First-principles data

Al₄Ga₂InScO₁₂ [Pm]; PBEsol; energy of mixing from ScGaAl2O6 and InGaAl2O6 in the Pm structure: -0.822 meV/atom